Ni₂B in I4/mcm, Cl replacing B (ClB), 1 in every 8 substituted by hybrid DFT (HSE06) => ΔE_sub 3.62 eV